Computed values

## monoclinic ZrAgGa (space group C2/m)
r2SCAN+D3(BJ)-ATM results
calculated VBM–CBM gap: 0.00 eV

## anatase hafnium(IV) oxide (space group I4_1/amd), under uniaxial strain of +1% in the [001] direction
PBE0 results
calculated VBM–CBM gap: 6.90 eV
expt.: HfO2 (phase not stated): band gap 6.0 eV (gate dielectric)